{"formula": "Ti2WRu", "sg": "Fm-3m", "xc": "DFT-PBEsol", "B0 [GPa]": 217}
{"formula": "SrCu5", "sg": "F-43m", "case": "on the lattice of SrAu5", "xc": "PET-OMAD-S (machine-learned potential)", "softest optical mode frequency at q = 0 (negative if unstable) [cm^-1]": -56.50}
{"formula": "BaSrZnSeO6", "sg": "F-43m", "xc": "PBEsol+D3(BJ)", "calculated E_gap [eV]": 0.00}
{"formula": "Ca4Pt2FeNiN2", "sg": "I4/mmm", "case": "+1.6% biaxial (001) strain at constant perpendicular cell length", "xc": "DFT (r2SCAN)", "⟨dNN⟩ [Å]": 2.338, "minimum distance from N to its nearest neighbors [Å]": 1.781, "longest N–X distance (X = first-shell neighbor) [Å]": 1.787}